Calculated properties

Formula & Space group & Case & Functional & Remark & Result & experiment \\
\hline
CoY$_{2}$Zn & Fm$\bar{3}$m & - & MACE-MPA-0 (machine-learned potential) & - & enthalpy of formation -0.23 eV per atom & - \\
AlHfPtRh & I$\bar{4}$m2 & substitutional Sc impurity at the Hf site, 1/8 substitution & DFT-HSE06 & - & substitution energy -0.43 eV & - \\
Ba$_{2}$CuNPd & P4/mmm & substitutional As impurity at the N site, 1/6 substitution & DFT-r2SCAN & - & substitution energy 0.19 eV & - \\
CaTi2WO8 & C2/m & (010) surface, 9.6 Å film & DFT-HSE06 & - & electron affinity 4.73 eV & - \\
Rh$_{2}$RuZr$_{3}$ & P$\bar{3}$m1 & substitutional Ti impurity at the Zr site (next to 5 Rh and 3 Ru), 1/18 substitution & r2SCAN+D3(BJ)+SOC & doubtful: it includes the strain energy of another functional's geometry & substitution energy 0.19 eV & - \\
Al$_{3}$Mo$_{2}$V$_{2}$ & R$\bar{3}$m & substitutional Ta impurity at the Mo site, 1/8 substitution & DFT-r2SCAN & - & unit-cell edge length a 4.365 Å; lattice parameter c 18.53 Å; mean dopant-site bond length (CN = 14) 2.864 Å; change in average atomic volume 0.746 % & - \\
In$_{8}$Sn$_{3}$ & C2/m & (100) facet, 10.2 Å thin film & DFT-HSE06 & doubtful: it includes the strain energy of another functional's geometry & surface energy per unit area 0.38 J/m^2 & - \\
NbO$_{5}$V & P2$_{1}$/m & (010) facet, 3.7 Å thin film & DFT-r2SCAN & - & electron affinity 4.82 eV & - \\
ordered CaCuAs$_{0.5}$Sb$_{0.5}$ & P$\bar{6}$m2 & - & optB88-vdW & doubtful: the average over energy may be far from the value at the Fermi level itself, and can even change the other way & density of states within about 0.4 eV of the Fermi energy 0.248 states/eV per atom & - \\
AsClNbO$_{5}$Rb & P4/nmm & (100) facet, 13.4 Å thin film & r2SCAN+D3(BJ)-ATM & - & surface energy per unit area 0.54 J/m^2 & - \\
CuGa$_{2}$Ni$_{3}$Zr$_{2}$ & P3m1 & substitutional Pb impurity at the Ga site (next to 3 Cu and 3 Ni), 1/8 substitution & vdW-DF3-opt2 & doubtful: it includes the strain energy of another functional's geometry & substitution energy 1.44 eV & - \\
CrN$_{5}$Ti$_{4}$ & I4/mmm & (110) facet, 8.4 Å thin film & DFT-r2SCAN & not the ground state & computed energy gap 0.00 eV & - \\
ClO$_{2}$SbSr & P2$_{1}$/m & (010) facet, 6.2 Å thin film & HSEsol & - & computed E$_{g}$ (direct) 4.488 eV & - \\
La2PdNi3Ga4 & P-4m2 & neutral Ni-on-La antisite, 30-atom cell & DFT-PBEsol & - & density of states within about 0.4 eV of the Fermi energy 0.678 states/eV per atom & - \\
As$_{2}$GeLa$_{4}$ & I$\bar{4}$2d & - & DFT-r2SCAN & - & unit-cell edge length a 9.285 Å; lattice parameter c 9.271 Å & - \\
Al$_{3}$Au$_{2}$Y$_{3}$ & P31m & substitutional Pd impurity at the Au site, 1/6 substitution & DFT-r2SCAN & - & density of states within about 0.4 eV of the Fermi energy 0.580 states/eV per atom & - \\
BiIn$_{3}$Mg$_{12}$ & P4/mmm & neutral C interstitial, 32-site supercell & DFT-r2SCAN & - & maximum atomic displacement in the host lattice 0.131 Å & - \\
ordered Ga$_{0.25}$Al$_{0.75}$Sb$_{0.25}$P$_{0.25}$As$_{0.5}$ & Amm2 & - & DFT-r2SCAN & - & enthalpy of formation -0.49 eV per atom & - \\
Bi$_{2}$O$_{2}$Sr$_{2}$Te$_{3}$ & C2/m & neutral He interstitial, 27-atom cell, μ$_{i}$ = μ$_{i}$(pure element) & DFT-HSE06 & doubtful: it includes the strain energy of another functional's geometry & defect formation energy 0.69 eV & - \\
alpha-quartz O$_{2}$Si & - & substitutional Se impurity at the O site, 1/18 substitution & DFT-HSE06 & - & computed largest energy gap near the Fermi level 5.511 eV; computed ε(lowest unoccupied) − ε(highest occupied) 5.511 eV & undoped O2Si (quartz, P3121): band gap 9.0 eV (approximate) \\
Ga3AlSeTe5 & Cm & - & WC & - & hole effective mass m$_{h}$* harmonically averaged over directions 0.651 mₑ & - \\
CsAuTe & Pmma & (001) surface, 21.8 Å film & DFT-PBEsol & - & surface energy per unit area 0.09 J/m^2 & - \\
AlGa$_{2}$P$_{3}$ & Pm & substitutional Sn impurity at the Al site (site 1 of 2), 1/4 substitution & DFT (LDA) & doubtful: it includes the strain energy of another functional's geometry & substitution energy 2.08 eV & - \\
K2ThAu2Te4 & C2/m & (100) surface, 8.1 Å film & DFT-HSE06 & - & computed energy gap 1.02 eV & - \\